cuprous oxide (111) with a boron subphosphide (0001) overlayer by r2SCAN+rVV10 => work of separation 2.96 J/m², smallest cross-interface atomic separation 1.44 Å, interfacial dipole 0.684 eV
strontium titanate (110) with a potassium bromide (110) overlayer by r2SCAN+rVV10 => work of separation 0.597 J/m², smallest cross-interface atomic separation 2.60 Å, interfacial dipole -0.418 eV
P63/mmc V2AlC(0001) on P63/mmc MoSe2(0001) by r2SCAN+rVV10 (remark: this method failed a lab check: work of separation) => work of separation 1.79 J/m²
gallium arsenide (110) with a magnesium ditelluride (110) overlayer by r2SCAN+rVV10 => work of separation 0.718 J/m², smallest cross-interface atomic separation 2.68 Å, interfacial dipole -0.122 eV
bismuth niobate (010) with a zinc germanium nitride (010) overlayer by r2SCAN+rVV10 => work of separation 1.28 J/m², smallest cross-interface atomic separation 1.88 Å, interfacial dipole 2.35 eV
ruthenium(10-10) with a holmium monosulfide (100) overlayer by r2SCAN+rVV10 => work of separation 2.77 J/m², smallest cross-interface atomic separation 2.48 Å, contact potential difference V_CPD -2.47 eV
Ba4As2O(001) with a tellurium dioxide (100) overlayer by r2SCAN+rVV10 => work of separation 1.84 J/m², smallest cross-interface atomic separation 2.50 Å, interfacial dipole -0.0372 eV
In6WO12(0001) with a platinum(111) overlayer by r2SCAN+rVV10 (remark: this method failed a lab check: work of separation) => work of separation 1.24 J/m²
Pm-3m TbMg(110) on F-43m BeSe(110) by r2SCAN+rVV10 (remark: this method failed a lab check: work of separation) => work of separation 1.53 J/m²
germanium selenide (100) with a barium oxide (100) overlayer by r2SCAN+rVV10 => work of separation 0.626 J/m², smallest cross-interface atomic separation 1.79 Å, interfacial dipole -1.72 eV
ZrRu(110) with a nickel carbide (01-12) overlayer by r2SCAN+rVV10 => work of separation 4.33 J/m², smallest cross-interface atomic separation 2.33 Å, contact potential difference V_CPD 0.317 eV